{"compound": "monoclinic ZrO2", "space_group": "P21/c", "system": "vacancy on O's site, threefold O site, charge +2, no free-carrier scattering, 1e20 defects/cm³, 300 K, relaxation-time approximation", "method": "HSE06 (partly with r2SCAN force constants) + T-matrix and Boltzmann transport", "remark": "the same calculation in r2SCAN missed its lab check on dopants that give free carriers; the defect's scattering is probably a little low; the host's anharmonic force constants fit less well than usual; a lower structure may have been missed; this charge state may not be the stable one", "phonon frequency (below which 50% of the heat is carried) [THz]": 2.6, "phonon mean free path (below which 50% of the heat is carried) [nm]": 31}